crystal, space group, method, remark, MnPd₃–AlPd₃ mixing energy (Pm3̄m endmembers as reference) [meV atom⁻¹]
MnAl₂Pd₉, P3̄m1, DFT (LDA), doubtful: it includes the strain energy of another functional's geometry, 0.371